Calculated properties

According to DFT (r2SCAN), GdAuIn (P-62m) has a formation energy of -0.82 eV atom⁻¹.

According to r2SCAN+rVV10, K2Ca2(CO3)3 (R3) has a formation energy of -2.29 eV atom⁻¹.

According to DFT (r2SCAN), Rh2Pd3 (#166) has a formation energy of 0.03 eV atom⁻¹.

At the DFT (r2SCAN) level, Fe (Fm-3m) (no spin) shows a formation energy of 0.74 eV atom⁻¹.